Computed values

The recoil ejection of Ga from the surface of bare GaN(10-10) (kick 25° from the outward normal at a random open azimuth to the Ga atom, which has 3 Ga-N bonds to the surface and lies 0.26 Å below the highest atom, 0.99 nm² cell at 0 K, one trajectory after a recoil of 10.73 eV) was studied in r2SCAN molecular dynamics, where its restoring force on the gallium atom at t = 105.38 fs equals 0.99 eV/Å and its restoring force on the gallium atom at t = 130.64 fs equals 0.58 eV/Å.